Simulation summary

Calculations on electrons in La2Sn2O7 (Fd-3m) with HSE06+SOC yield a thermopower S with 1e+18 carriers/cm³ at 300 K of -357 μV/K, a thermopower S with 1e+19 carriers/cm³ at 300 K of -172 μV/K and a thermopower S with 1e+20 carriers/cm³ at 300 K of -49 μV/K. Calculations on electrons in Bi₂O₅Ti (Cmc2₁) with HSE06+SOC yield a thermopower S with 1e+18 carriers/cm³ at 300 K of -442 μV/K, a thermopower S with 1e+19 carriers/cm³ at 300 K of -250 μV/K, a thermopower S with 1e+20 carriers/cm³ at 300 K of -95 μV/K and a thermopower S with 1e+21 carriers/cm³ at 300 K of -17 μV/K.